Calculated properties

compound, symmetry, theory, result
monoclinic RbPuBrCl3, No. 12, r²SCAN+rVV10, shortest Pu–Cl bond length 2.68 Å; shortest Pu–Br bond length 2.94 Å; shortest Rb–Cl bond length 3.19 Å
hexagonal PrCuSi, No. 194, r2SCAN, shortest Cu–Si bond length 2.41 Å; shortest Pr–Cu bond length 3.17 Å
orthorhombic ordered Ba0.5Ca0.5Ga, No. 62, r2SCAN, shortest Ga–Ga bond length 2.54 Å; shortest Ca–Ga bond length 3.06 Å; shortest Ba–Ga bond length 3.50 Å
tetragonal Zn3Al12Ge, No. 123, r2SCAN, shortest Zn–Al bond length 2.78 Å; shortest Al–Al bond length 2.80 Å; shortest Al–Ge bond length 2.83 Å
orthorhombic Ca2Zn3Ga5, No. 72, r2SCAN, shortest Zn–Ga bond length 2.45 Å; shortest Ca–Ga bond length 3.15 Å
tetragonal ThNi2Ge2, No. 139, r2SCAN, shortest Ni–Ge bond length 2.37 Å; shortest Th–Ni bond length 3.19 Å
cubic La12Fe6Ga, No. 204, r2SCAN, shortest Fe–Fe bond length 2.23 Å; shortest La–Fe bond length 2.90 Å; shortest La–Ga bond length 3.63 Å
orthorhombic V3Co5, No. 65, r2SCAN, shortest V–Co bond length 2.45 Å; shortest Co–Co bond length 2.48 Å
NiCu2Zn, I-4m2, r2SCAN, shortest Cu–Cu bond length 2.52 Å; shortest Ni–Cu bond length 2.52 Å; shortest Ni–Zn bond length 2.52 Å
orthorhombic Ba2PuO3, No. 36, r2SCAN, shortest Pu–O bond length 2.21 Å; shortest Ba–O bond length 2.60 Å
tetragonal Rh2VIn, No. 139, r2SCAN, shortest Rh–In bond length 2.72 Å; shortest Rh–V bond length 2.72 Å
monoclinic Ni2GaP, No. 14, r2SCAN, shortest Ni–P bond length 2.21 Å; shortest Ni–Ga bond length 2.37 Å
orthorhombic MgB2O4, No. 60, r2SCAN, shortest B–O bond length 1.33 Å; shortest Mg–O bond length 1.99 Å
CsH2SI, Pmma, r²SCAN+rVV10, shortest H–S bond length 1.36 Å; shortest H–I bond length 2.73 Å; shortest Cs–S bond length 3.70 Å
Cs2Au2Hg, C2/c, r2SCAN, shortest Au–Au bond length 2.87 Å; shortest Au–Hg bond length 2.97 Å; shortest Cs–Au bond length 3.53 Å
hexagonal Mg(BF4)3, No. 176, r²SCAN+rVV10, shortest B–F bond length 1.38 Å; shortest Mg–F bond length 2.02 Å
orthorhombic Y4IrAl3, No. 25, r2SCAN, shortest Ir–Al bond length 2.61 Å; shortest Al–Al bond length 2.67 Å; shortest Y–Ir bond length 2.92 Å; shortest Y–Al bond length 3.00 Å
C20H12F4N2, P21/c, r²SCAN+rVV10, shortest C–H bond length 1.08 Å; shortest C–N bond length 1.28 Å; shortest C–F bond length 1.34 Å; shortest C–C bond length 1.38 Å
trigonal Ba2CaPo3, No. 164, r²SCAN+rVV10, shortest Ca–Po bond length 3.32 Å; shortest Ba–Po bond length 3.54 Å
rhombohedral La4MgZn2Ga, No. 166, r2SCAN, shortest La–Ga bond length 3.15 Å; shortest La–Zn bond length 3.18 Å; shortest La–Mg bond length 3.36 Å
rhombohedral Tl3Bi3ZrSe8, No. 166, r²SCAN+rVV10, shortest Zr–Se bond length 2.74 Å; shortest Bi–Se bond length 2.93 Å; shortest Tl–Se bond length 3.21 Å
tetragonal Y3Au2Al, No. 123, r2SCAN, shortest Y–Au bond length 3.06 Å; shortest Y–Al bond length 3.14 Å
tetragonal Ta2ReBe2, No. 127, r2SCAN, shortest Be–Be bond length 2.11 Å; shortest Ta–Be bond length 2.45 Å; shortest Re–Be bond length 2.52 Å
monoclinic Cs2U3WO12, No. 12, r²SCAN+U, shortest W–O bond length 1.91 Å; shortest U–O bond length 2.05 Å; shortest Cs–O bond length 3.34 Å
triclinic C18H28CoN14O2S2, No. 2, r²SCAN+rVV10, shortest O–H bond length 0.97 Å; shortest C–H bond length 1.08 Å; shortest C–N bond length 1.18 Å; shortest C–S bond length 1.62 Å; shortest Co–N bond length 2.05 Å
orthorhombic CaCo5Zn7, No. 44, r2SCAN, shortest Co–Co bond length 2.42 Å; shortest Co–Zn bond length 2.47 Å; shortest Ca–Zn bond length 2.87 Å
trigonal BaRuZnH6, No. 149, r2SCAN, shortest Ru–H bond length 1.70 Å; shortest Zn–H bond length 1.88 Å; shortest Ba–H bond length 2.50 Å
AgNb4S8, R3m, r²SCAN+rVV10, shortest Ag–S bond length 2.40 Å; shortest Nb–S bond length 2.46 Å
orthorhombic AcP3N6, No. 72, r2SCAN, shortest P–N bond length 1.52 Å; shortest Ac–N bond length 2.71 Å
tetragonal Nb7V, No. 139, r2SCAN, shortest Nb–Nb bond length 2.83 Å; shortest Nb–V bond length 2.83 Å
trigonal NaCuMnSe2, No. 156, r2SCAN, shortest Mn–Se bond length 2.47 Å; shortest Cu–Se bond length 2.49 Å; shortest Na–Se bond length 2.94 Å
orthorhombic MgFe5Rh6, No. 71, r2SCAN, shortest Fe–Rh bond length 2.58 Å; shortest Mg–Rh bond length 2.63 Å